Computed values

With r2SCAN+rVV10, we obtain for Nb$_{3}$Te$_{4}$S$_{2}$ (space group C2/m) a calculated layer band gap of 0.00 eV.
With r2SCAN+rVV10, we obtain for InGeTe$_{3}$ (space group P$\bar{3}$1m) a calculated layer band gap of 1.32 eV and a calculated layer band gap with spin-orbit coupling of 1.03 eV.
Calculations on Sm(NH$_{2}$SO$_{3}$)$_{3}$·2H$_{2}$O (space group P$\bar{1}$) with HSE06 (remark: 4f levels left out) yield a calculated layer band gap of 7.02 eV.
Calculations on V(CO$_{3}$)$_{2}$ (space group P$\bar{1}$) with HSE06 yield a calculated layer band gap of 2.76 eV.
With HSE06, we obtain for CuInP$_{2}$S$_{6}$ (space group Cc) a calculated layer band gap of 2.84 eV.
With HSE06, we obtain for GaGePo (space group R-3m) a calculated layer band gap of 1.15 eV.
Calculations on EuO(NO3) (space group Aem2) with HSE06 yield a calculated layer band gap of 3.02 eV.
Calculations on Pb2HgO2I2 (space group C2/m) with HSE06 yield a calculated layer band gap of 3.24 eV.